Simulation summary

Sr$_3$Pd$_4$Zn$_2$ in C2/m
functional: r²SCAN
mean Bader basin volume (Sr): 20.4 Å³
mean Bader basin volume (Pd): 26.5 Å³
mean Bader basin volume (Zn): 19.9 Å³

TlBrO4 in Pnma
functional: r²SCAN
mean Bader basin volume (Tl): 29.1 Å³
mean Bader basin volume (Br): 9.4 Å³
mean Bader basin volume (O): 17.0 Å³

K$_3$U$_3$GeS$_8$ in R$\bar{3}$m
functional: r2SCAN+rVV10
mean Bader basin volume (K): 21.5 Å³
mean Bader basin volume (U): 20.4 Å³
mean Bader basin volume (Ge): 17.4 Å³
mean Bader basin volume (S): 32.6 Å³

SrPdAg$_3$ in P2$_1$/m
functional: r²SCAN
mean Bader basin volume (Sr): 18.7 Å³
mean Bader basin volume (Pd): 22.4 Å³
mean Bader basin volume (Ag): 21.6 Å³

CuTaS$_3$ in P2$_1$/m
functional: r2SCAN+rVV10
mean Bader basin volume (Cu): 12.7 Å³
mean Bader basin volume (Ta): 12.2 Å³
mean Bader basin volume (S): 25.1 Å³

Sn$_4$(PO$_4$)$_3$ in R3c
functional: r²SCAN
mean Bader basin volume (Sn): 25.9 Å³
mean Bader basin volume (P): 2.8 Å³
mean Bader basin volume (O): 17.2 Å³

YMg$_5$Rh in Cmcm
functional: r²SCAN
mean Bader basin volume (Y): 18.4 Å³
mean Bader basin volume (Mg): 16.9 Å³
mean Bader basin volume (Rh): 49.5 Å³

SnGe2Se3 in P21/m
functional: r2SCAN+rVV10
mean Bader basin volume (Sn): 22.9 Å³
mean Bader basin volume (Ge): 19.6 Å³
mean Bader basin volume (Se): 29.9 Å³

Hf$_3$Nb$_2$Ga$_3$ in P6$_3$/mcm
functional: r²SCAN
mean Bader basin volume (Hf): 17.4 Å³
mean Bader basin volume (Nb): 16.5 Å³
mean Bader basin volume (Ga): 20.6 Å³

CaMg$_8$Ag$_4$ in I4/mmm
functional: r²SCAN
mean Bader basin volume (Ca): 16.4 Å³
mean Bader basin volume (Mg): 11.1 Å³
mean Bader basin volume (Ag): 42.1 Å³

RhTi$_6$N$_4$ in Cmcm
functional: r²SCAN
mean Bader basin volume (Rh): 23.3 Å³
mean Bader basin volume (Ti): 9.0 Å³
mean Bader basin volume (N): 11.6 Å³

C$_{14}$H$_{16}$CdN$_2$O$_6$ in P2$_1$/c
functional: r2SCAN+rVV10
mean Bader basin volume (N): 14.3 Å³
mean Bader basin volume (H): 5.2 Å³
mean Bader basin volume (Cd): 14.6 Å³
mean Bader basin volume (C): 9.3 Å³
mean Bader basin volume (O): 17.0 Å³

ZnPdScO4 in C2/c
functional: r²SCAN
mean Bader basin volume (Zn): 11.1 Å³
mean Bader basin volume (Pd): 12.4 Å³
mean Bader basin volume (Sc): 8.2 Å³
mean Bader basin volume (O): 12.6 Å³

ErPdTl in P-62m
functional: r²SCAN
mean Bader basin volume (Er): 16.3 Å³
mean Bader basin volume (Pd): 22.9 Å³
mean Bader basin volume (Tl): 25.2 Å³

Rh$_2$Pt$_2$Zn in C2/m
functional: r²SCAN
mean Bader basin volume (Rh): 14.2 Å³
mean Bader basin volume (Pt): 16.4 Å³
mean Bader basin volume (Zn): 10.1 Å³

FeRh4Zn2In in P4/mmm
functional: r²SCAN
mean Bader basin volume (Fe): 10.3 Å³
mean Bader basin volume (Rh): 16.7 Å³
mean Bader basin volume (Zn): 10.9 Å³
mean Bader basin volume (In): 13.8 Å³

CuMoO$_4$ (copper(II) molybdate) in Cmcm
functional: r2SCAN+U
mean Bader basin volume (Cu): 9.1 Å³
mean Bader basin volume (Mo): 10.9 Å³
mean Bader basin volume (O): 14.2 Å³

Zr$_3$VPt$_{12}$ in P4/mmm
functional: r²SCAN
mean Bader basin volume (Zr): 11.4 Å³
mean Bader basin volume (V): 9.6 Å³
mean Bader basin volume (Pt): 17.6 Å³

TlTe$_2$O$_6$ in Fd$\bar{3}$m
functional: r²SCAN
mean Bader basin volume (Tl): 33.5 Å³
mean Bader basin volume (Te): 9.5 Å³
mean Bader basin volume (O): 14.7 Å³

BiInSe$_2$ in C2/m
functional: r2SCAN+rVV10
mean Bader basin volume (Bi): 38.6 Å³
mean Bader basin volume (In): 16.8 Å³
mean Bader basin volume (Se): 32.6 Å³

MnGaRuO$_6$ in P4$_2$nm
functional: r2SCAN+U
mean Bader basin volume (Mn): 6.7 Å³
mean Bader basin volume (Ga): 6.8 Å³
mean Bader basin volume (Ru): 9.7 Å³
mean Bader basin volume (O): 11.1 Å³

SrLaCrO$_4$ in I4mm
functional: r2SCAN+U
mean Bader basin volume (Sr): 15.8 Å³
mean Bader basin volume (La): 18.2 Å³
mean Bader basin volume (Cr): 7.3 Å³
mean Bader basin volume (O): 12.9 Å³

KSiBO$_4$ in P31c
functional: r²SCAN
mean Bader basin volume (K): 17.4 Å³
mean Bader basin volume (Si): 2.7 Å³
mean Bader basin volume (B): 1.1 Å³
mean Bader basin volume (O): 14.9 Å³

Cs3Ti2Br9 in Cmc21
functional: r2SCAN+U+rVV10
mean Bader basin volume (Cs): 37.4 Å³
mean Bader basin volume (Ti): 10.3 Å³
mean Bader basin volume (Br): 36.9 Å³